PBE+U predicts that MgEuTl (Pnma) has an a-axis length of 8.183 Å, a lattice parameter b of 4.985 Å and a lattice parameter c of 8.910 Å.